{"formula": "gaseous SbOCl3", "case": "name: trichlorooxoantimony", "xc": "ωB97M-V without VV10//ωB97X-D3(BJ)", "remark": "not checked against measurements", "mean static electronic polarizability [Å³]": 12.6}
{"formula": "gaseous AlMe2(CH2tBu)", "case": "name: dimethyl(neopentyl)aluminium", "xc": "ωB97M-V without VV10//ωB97X-D3(BJ)", "remark": "not checked against measurements", "mean static electronic polarizability [Å³]": 17.1}
{"formula": "gaseous AlF3(SMe2)", "case": "name: (dimethyl sulfide)trifluoroaluminium", "xc": "ωB97M-V without VV10//ωB97X-D3(BJ)", "remark": "not checked against measurements", "mean static electronic polarizability [Å³]": 9.96}
{"formula": "gaseous GeH3(NCO)", "case": "name: (isocyanato)germane", "xc": "ωB97M-V without VV10//ωB97X-D3(BJ)", "remark": "not checked against measurements", "mean static electronic polarizability [Å³]": 7.74}
{"formula": "gaseous Mo(cod)", "case": "name: (1,5-cyclooctadiene)molybdenum", "xc": "ωB97M-V without VV10//ωB97X-D3(BJ)", "remark": "not checked against measurements", "mean static electronic polarizability [Å³]": 20.1}
{"formula": "gaseous SiHMe3", "case": "name: trimethylsilane", "xc": "ωB97M-V without VV10//ωB97X-D3(BJ)", "remark": "not checked against measurements", "mean static electronic polarizability [Å³]": 9.94}
{"formula": "gaseous GeEt", "case": "name: ethylgermanium", "xc": "ωB97M-V without VV10//ωB97X-D3(BJ)", "remark": "not checked against measurements", "mean static electronic polarizability [Å³]": 9.90}
{"formula": "gaseous Ni(CO)2(py)", "case": "name: dicarbonyl(pyridine)nickel", "xc": "ωB97M-V without VV10//ωB97X-D3(BJ)", "remark": "not checked against measurements", "mean static electronic polarizability [Å³]": 18.5}
{"formula": "gaseous B(NMe2)2", "case": "name: bis(dimethylamido)boron", "xc": "ωB97M-V without VV10//ωB97X-D3(BJ)", "remark": "not checked against measurements", "mean static electronic polarizability [Å³]": 13.6}
{"formula": "gaseous CF3SF5", "case": "name: trifluoromethylsulfur pentafluoride", "xc": "ωB97M-V without VV10//ωB97X-D3(BJ)", "remark": "not checked against measurements", "mean static electronic polarizability [Å³]": 6.80}
{"formula": "gaseous SiI(OMe)3", "case": "name: iodotrimethoxysilane", "xc": "ωB97M-V without VV10//ωB97X-D3(BJ)", "remark": "not checked against measurements", "mean static electronic polarizability [Å³]": 15.7}
{"formula": "gaseous GaCl(PH3)", "case": "name: chloro(phosphine)gallium", "xc": "ωB97M-V without VV10//ωB97X-D3(BJ)", "remark": "not checked against measurements", "mean static electronic polarizability [Å³]": 12.1}